{"formula": "HgLi3Na3Br8", "sg": "R-3m", "xc": "r²SCAN+rVV10", "magnitude of CQ(Li) [MHz]": 0.0082, "highest Li NQR frequency [MHz]": 0.0041}
{"formula": "W2ZnMgN4", "sg": "P-3m1", "xc": "r2SCAN", "magnitude of CQ(Zn) [MHz]": 3.43, "highest Zn NQR frequency [MHz]": 1.03, "electric field gradient Vzz at W [×10²¹ V/m²]": -3.65, "W quadrupolar asymmetry parameter ηQ": 0.00}
{"formula": "LaCuZn", "sg": "C2/m", "xc": "r2SCAN", "magnitude of CQ(Cu) [MHz]": 39.1, "highest Cu NQR frequency [MHz]": 19.7, "electric field gradient Vzz at Zn [×10²¹ V/m²]": 3.00, "Zn quadrupolar asymmetry parameter ηQ": 0.02, "magnitude of CQ(Zn) [MHz]": 8.86, "highest Zn NQR frequency [MHz]": 2.66}
{"formula": "GaZnBa", "sg": "Cmce", "xc": "r2SCAN", "magnitude of CQ(Zn) [MHz]": 13.8, "highest Zn NQR frequency [MHz]": 3.83, "electric field gradient Vzz at Ga [×10²¹ V/m²]": -1.74, "Ga quadrupolar asymmetry parameter ηQ": 0.04, "magnitude of CQ(Ga) [MHz]": 7.21, "highest Ga NQR frequency [MHz]": 3.60}
{"formula": "Al3In2RhSc3", "sg": "P-62m", "xc": "r2SCAN", "magnitude of CQ(Al) [MHz]": 7.07, "highest Al NQR frequency [MHz]": 2.11}
{"formula": "Ba2ZnIn", "sg": "P4/mmm", "xc": "r2SCAN", "magnitude of CQ(Zn) [MHz]": 3.49, "highest Zn NQR frequency [MHz]": 1.05, "electric field gradient Vzz at In [×10²¹ V/m²]": 5.01, "In quadrupolar asymmetry parameter ηQ": 0.00, "magnitude of CQ(In) [MHz]": 93.4, "highest In NQR frequency [MHz]": 15.6}
{"formula": "VTiCsF6", "sg": "Imma", "xc": "r²SCAN+U", "magnitude of CQ(Ti) [MHz]": 39.3, "highest Ti NQR frequency [MHz]": 7.53, "electric field gradient Vzz at V [×10²¹ V/m²]": -2.27, "V quadrupolar asymmetry parameter ηQ": 0.42, "magnitude of CQ(V) [MHz]": 2.86, "highest V NQR frequency [MHz]": 0.601}
{"formula": "KRb3Cs4H8", "sg": "R-3m", "xc": "r²SCAN+rVV10", "magnitude of CQ(K) [MHz]": 0.845, "highest K NQR frequency [MHz]": 0.423}
{"formula": "ThPbRa2O6", "sg": "R-3", "xc": "r2SCAN", "magnitude of CQ(Th) [MHz]": 390, "highest Th NQR frequency [MHz]": 117, "electric field gradient Vzz at O [×10²¹ V/m²]": 5.29, "O quadrupolar asymmetry parameter ηQ": 0.13, "magnitude of CQ(O) [MHz]": 3.27, "highest O NQR frequency [MHz]": 0.978}
{"formula": "Nb2BaLi2O7", "sg": "C2/m", "xc": "r2SCAN", "magnitude of CQ(Ba) [MHz]": 8.59, "highest Ba NQR frequency [MHz]": 4.43, "electric field gradient Vzz at Nb [×10²¹ V/m²]": -4.88, "Nb quadrupolar asymmetry parameter ηQ": 0.21, "magnitude of CQ(Nb) [MHz]": 37.8, "highest Nb NQR frequency [MHz]": 6.27}
{"formula": "ZrMn2F8", "sg": "I-4", "xc": "r²SCAN+U", "magnitude of CQ(Zr) [MHz]": 31.0, "highest Zr NQR frequency [MHz]": 9.30}
{"formula": "Na3LiTi2O6", "sg": "C2/m", "xc": "r2SCAN", "magnitude of CQ(Ti) [MHz]": 7.39, "highest Ti NQR frequency [MHz]": 1.58}
{"formula": "Au2CuTa", "sg": "P4mm", "xc": "r2SCAN", "magnitude of CQ(Cu) [MHz]": 9.28, "highest Cu NQR frequency [MHz]": 4.64}
{"formula": "InZnSc2", "sg": "P4/mmm", "xc": "r2SCAN", "magnitude of CQ(Zn) [MHz]": 7.87, "highest Zn NQR frequency [MHz]": 2.36, "electric field gradient Vzz at In [×10²¹ V/m²]": -5.00, "In quadrupolar asymmetry parameter ηQ": 0.00, "magnitude of CQ(In) [MHz]": 93.3, "highest In NQR frequency [MHz]": 15.5}
{"formula": "Zn2Rh3Zr2", "sg": "C2/m", "xc": "r2SCAN", "magnitude of CQ(Zn) [MHz]": 16.8, "highest Zn NQR frequency [MHz]": 4.83}
{"formula": "BaLiKBr4", "sg": "P2_1/m", "xc": "r²SCAN+rVV10", "magnitude of CQ(Li) [MHz]": 0.033, "highest Li NQR frequency [MHz]": 0.017, "electric field gradient Vzz at Ba [×10²¹ V/m²]": -6.77, "Ba quadrupolar asymmetry parameter ηQ": 0.68, "magnitude of CQ(Ba) [MHz]": 38.6, "highest Ba NQR frequency [MHz]": 20.8}